Calculated properties

BaFe₂Si₂ (101) (No. 139), 11.4 Å film
functional: LDA
remark: doubtful: it includes the strain energy of another functional's geometry
specific surface energy: 1.9 J m⁻²

Fr₄HfTe₄ (110) (No. 121), 5.5 Å film
functional: PET-MAD-S 1.6+D3(BJ) (machine-learned potential)
specific surface energy: 0.3 J m⁻²

MgAg2SiS4 (I-42m), (100) surface, 8.2 Å film
functional: LDA
remark: doubtful: it includes the strain energy of another functional's geometry
specific surface energy: 1.1 J m⁻²

Au₃Cu (100) (No. 59), 11.6 Å film
functional: HSE06
remark: doubtful: it includes the strain energy of another functional's geometry
specific surface energy: 0.9 J m⁻²

CoCrTi₂ (110) (No. 225), 4.2 Å film
functional: vdW-DF-C09
remark: doubtful: it includes the strain energy of another functional's geometry
specific surface energy: 2.8 J m⁻²

GaNbO₄ (110) (No. 109), 4.6 Å film
functional: r2SCAN+rVV10
specific surface energy: 1.1 J m⁻²

Mo₂N₄RuTi (112̄0) (No. 164), 5.7 Å film
functional: HSE06
remark: doubtful: it includes the strain energy of another functional's geometry
specific surface energy: 2.3 J m⁻²

CaMg₂Zn₉ (100) (No. 12), 8.5 Å film
functional: r²SCAN
specific surface energy: 1.0 J m⁻²

Sc3Zn4Al2 (C2/m), (001) surface, 7.3 Å film
functional: r²SCAN
specific surface energy: 1.3 J m⁻²

Ca₂FN (001) (No. 227), 12.3 Å film
functional: PBEsol
specific surface energy: 0.7 J m⁻²

Au₈Co (100) (No. 139), 8.7 Å film
functional: PET-OMat-S (machine-learned potential)
remark: not the ground state
specific surface energy: 0.9 J m⁻²

FeMnSi (101̄0) (No. 189), 10.9 Å film
functional: PET-OMat-S (machine-learned potential)
specific surface energy: 2.3 J m⁻²